DFT results

| crystal | case | theory | remark | result |
|---|---|---|---|---|
| Ni₃Ge on a GaAs(001) substrate | - | r2SCAN with HSE06 band edges | this method failed its lab check | φ_Bn 0.61 eV; φ_Bp 0.61 eV |
| Sb₂S₃(100)/Bi₂S₃(100) interface | - | r2SCAN+rVV10 | - | ideal work of separation (W_sep) 0.52 J m-2; shortest distance across the interface 3.26 Å; dipole potential step across the interface 0.00 eV |
| Sr₄As₂O(101)/ZnSnF₆(011̄2) interface | - | r2SCAN+rVV10 | - | ideal work of separation (W_sep) 1.54 J m-2; shortest distance across the interface 2.37 Å; dipole potential step across the interface -3.06 eV |
| Ti₃O(0001)/K₂S(111) interface | - | r2SCAN+rVV10 | this method failed a lab check: work of separation | ideal work of separation (W_sep) 0.56 J m-2 |
| Y(0001) deposited on LiNbO₃(112̄0) | - | r2SCAN+rVV10 | the interface didn't stay intact | interfacial separation 0.83 Å |
| Ce(111) deposited on LiCl(110) | - | r2SCAN+rVV10 with HSE06 band edges | - | φ_Bn 2.50 eV |
| nitrogen replacing germanium at the interface between NiGe(001) and Ge(001) | at a coverage of 1.03 × 10¹⁴ atoms cm⁻² | HSE06 | another sort of site lies lower; the Fermi level reaches a band edge; a coarse k-mesh; an idealized interface; the same calculation in r2SCAN failed its lab check | dopant-induced shift of the electron Schottky barrier -0.15 eV |
| Ga₀.₆₈₇₅Al₀.₃₁₂₅Sb/InAs heterojunction on AlP₀.₁₈₇₅Sb₀.₈₁₂₅(110) | - | HSE06 + spin-orbit coupling | - | conduction band step from Ga0.6875Al0.3125Sb to InAs -1.081 eV; valence band step from InAs to Ga0.6875Al0.3125Sb 0.538 eV; theoretical energy gap of Ga0.6875Al0.3125Sb 0.877 eV; theoretical energy gap of InAs 0.334 eV |
| Fm-3m Th(111) on C2/m Y2Si2O7(010) | - | r2SCAN+rVV10 | this method failed a lab check: work of separation | ideal work of separation (W_sep) 1.39 J m-2 |
| RuO₂(101)/Mo₅Si₃(110) interface | - | r2SCAN+rVV10 | - | ideal work of separation (W_sep) 3.43 J m-2; shortest distance across the interface 1.84 Å; junction contact potential 0.74 eV |
| NiMnSb(100)/orthorhombic perovskite BaTiO₃(100) interface | - | r2SCAN+rVV10 | - | shortest distance across the interface 1.83 Å; dipole potential step across the interface -0.98 eV |
| monolayer WS₂ supported on PtTe₂ | - | r2SCAN+rVV10 | - | unrelaxed work of separation W_sep 0.278 J m-2; interfacial spacing 3.496 Å; contact work function 4.387 eV; vacuum level change (sheet-covered minus bare surface) 0.075 eV |